{"compound": "gas-phase reaction Sn(NH2)4 → Sn(NH2)3 + NH2", "method": "PBE0-D3(BJ)", "remark": "not checked against measurements", "bond-breaking enthalpy at 298 K [kJ mol⁻¹]": 290.6, "molar reaction entropy Δ_rS_m at 298 K and 1 bar [J/(mol K)]": 169}
{"compound": "gas-phase reaction SnMe3(tBu) → SnMe3 + tBu", "method": "ωB97M(2)//PBE0-D3(BJ)", "bond-breaking enthalpy at 298 K [kJ mol⁻¹]": 261.6}
{"compound": "the gas-phase reaction RuCp(dmpd) → RuCp + dmpd", "system": "dmpd: 2,4-dimethylpentadienyl", "method": "CCSD(T)//PBE0-D3(BJ)", "remark": "not checked against measurements", "bond-breaking enthalpy at 298 K [kJ mol⁻¹]": 538.6}
{"compound": "gas-phase reaction AlMe2(NEtMe) → AlMe2 + NEtMe", "method": "PBE0-D3(BJ)", "remark": "not checked against measurements", "bond-breaking enthalpy at 298 K [kJ mol⁻¹]": 372.8, "molar reaction entropy Δ_rS_m at 298 K and 1 bar [J/(mol K)]": 185}
{"compound": "the gas-phase reaction Ge(NMe2)3(OH) → Ge(NMe2)2(OH) + NMe2", "method": "CCSD(T)//PBE0-D3(BJ)", "remark": "not checked against measurements", "bond-breaking enthalpy at 298 K [kJ mol⁻¹]": 319.9}
{"compound": "gas-phase reaction Ru(vtms)(CO)4 → Ru(vtms)(CO)3 + CO", "system": "vtms: vinyltrimethylsilane", "method": "ωB97M(2)//PBE0-D3(BJ)", "remark": "this method missed its lab check", "bond-breaking enthalpy at 298 K [kJ mol⁻¹]": 123.1}
{"compound": "gas-phase reaction NiMe2(tmeda) → NiMe(tmeda) + Me", "system": "tmeda: tetramethylethylenediamine", "method": "ωB97M-V//PBE0-D3(BJ)", "remark": "unsure, as CCSD(T) disagrees", "bond-breaking enthalpy at 298 K [kJ mol⁻¹]": 193.6, "Gibbs energy change on reaction at 298 K and 1 bar [kJ mol⁻¹]": 135, "Gibbs energy change on reaction at 500 K and 1 bar [kJ mol⁻¹]": 96, "Gibbs energy change on reaction at 700 K and 1 bar [kJ mol⁻¹]": 58}
{"compound": "gas-phase reaction RhCp(CO)(py) → RhCp(py) + CO", "system": "py: pyridine", "method": "CCSD(T)//PBE0-D3(BJ)", "remark": "not checked against measurements", "bond-breaking enthalpy at 298 K [kJ mol⁻¹]": 108.6}
{"compound": "gas-phase reaction InCl2(NiPr2) → InCl2 + NiPr2", "method": "ωB97M-V//PBE0-D3(BJ)", "remark": "not checked against measurements", "bond-breaking enthalpy at 298 K [kJ mol⁻¹]": 237.7, "Gibbs energy change on reaction at 298 K and 1 bar [kJ mol⁻¹]": 182, "Gibbs energy change on reaction at 500 K and 1 bar [kJ mol⁻¹]": 141, "Gibbs energy change on reaction at 700 K and 1 bar [kJ mol⁻¹]": 101}
{"compound": "gas-phase reaction ReO3Et → ReO3 + Et", "method": "ωB97M-V//PBE0-D3(BJ)", "bond-breaking enthalpy at 298 K [kJ mol⁻¹]": 320.2, "Gibbs energy change on reaction at 298 K and 1 bar [kJ mol⁻¹]": 264, "Gibbs energy change on reaction at 500 K and 1 bar [kJ mol⁻¹]": 226, "Gibbs energy change on reaction at 700 K and 1 bar [kJ mol⁻¹]": 188}
{"compound": "gas-phase reaction Ir(iPr-amd)(cod) → Ir(iPr-amd) + cod", "system": "cod: 1,5-cyclooctadiene, iPr-amd: N,N'-diisopropylacetamidinato", "method": "ωB97M-V//PBE0-D3(BJ)", "remark": "not checked against measurements", "bond-breaking enthalpy at 298 K [kJ mol⁻¹]": 461.7, "Gibbs energy change on reaction at 298 K and 1 bar [kJ mol⁻¹]": 392, "Gibbs energy change on reaction at 500 K and 1 bar [kJ mol⁻¹]": 344, "Gibbs energy change on reaction at 700 K and 1 bar [kJ mol⁻¹]": 298}
{"compound": "the gas-phase reaction Rh(allyl)(cod) → Rh(cod) + allyl", "system": "cod: 1,5-cyclooctadiene", "method": "ωB97M(2)//PBE0-D3(BJ)", "remark": "not checked against measurements; far from the other functionals", "bond-breaking enthalpy at 298 K [kJ mol⁻¹]": 344.4}
{"compound": "the gas-phase reaction HfCl3(NCO) → HfCl3 + NCO", "method": "r2SCAN-D4//PBE0-D3(BJ)", "remark": "not checked against measurements", "bond-breaking enthalpy at 298 K [kJ mol⁻¹]": 510.0}
{"compound": "gas-phase reaction V(NtBu)Br3 → V(NtBu)Br2 + Br", "method": "PBE0-D3(BJ)", "bond-breaking enthalpy at 298 K [kJ mol⁻¹]": 271.3, "molar reaction entropy Δ_rS_m at 298 K and 1 bar [J/(mol K)]": 165}
{"compound": "the gas-phase reaction Pd(MeCp)2 → Pd(MeCp) + MeCp", "method": "PBE0-D3(BJ)", "remark": "not checked against measurements; a ground state's spin is unsure", "bond-breaking enthalpy at 298 K [kJ mol⁻¹]": 239.0, "molar reaction entropy Δ_rS_m at 298 K and 1 bar [J/(mol K)]": 201}
{"compound": "gas-phase reaction SiI4 → SiI3 + I", "method": "ωB97M-V//PBE0-D3(BJ)", "bond-breaking enthalpy at 298 K [kJ mol⁻¹]": 262.9, "Gibbs energy change on reaction at 298 K and 1 bar [kJ mol⁻¹]": 217, "Gibbs energy change on reaction at 500 K and 1 bar [kJ mol⁻¹]": 184, "Gibbs energy change on reaction at 700 K and 1 bar [kJ mol⁻¹]": 152}